According to r²SCAN, interstitial F at the coincidence interface of RuAl(110) with Si-terminated 3C-SiC(111) (most favorable segregation site, 1 solute per 1.64 nm², supercell with 13:20 surface cells, rotation angle 16.1°, in-plane strains in SiC of 0.8% and -1.3%) (remark: an idealized interface, with no sites tried inside the SiC; the host has moments that may be an artifact) has a smallest F-Si spacing around the F solute of 1.69 angstrom, a smallest F-Al spacing around the F solute of 1.84 angstrom, a smallest F-Ru spacing around the F solute of 2.26 angstrom, a Bader charge of the fluorine solute of -0.98 e and an atomic volume of the F solute (Voronoi) of 11.3 Å^3.